monoclinic W₂AlGaSe₈ (tungsten aluminum gallium selenide) in Cm, No. 8 was studied in PET-OMat-S+D3(BJ) (machine-learned potential), where its K_0 equals 60 GPa.
orthorhombic GaHf₃Mn₂Sb₂Zr in Amm2, No. 38 was studied in GGA-PBEsol (remark: not the ground state), where its K_0 equals 100 GPa.
ZrTaTiWC4 in Cm was studied in HSE, where its K_0 equals 313 GPa.
Within r²SCAN, monoclinic C₃NZr₆ in C2, No. 5 is found to have a K_0 of 170 GPa.
BaCuSn in C2/m was studied in GGA-PBEsol, where its K_0 equals 32 GPa.
In3Ga2As2PSb2 in C2 was studied in PET-OMat-S (machine-learned potential), where its K_0 equals 47 GPa.
monoclinic MgSeSiTe₃Tl₂ in Cm, No. 8 was studied in PET-OMat-S (machine-learned potential), where its K_0 equals 16 GPa.
orthorhombic MgCd₂ZnO₄ (magnesium cadmium zinc oxide) in Cmmm, No. 65 was studied in BLYP+D3, where its K_0 equals 107 GPa.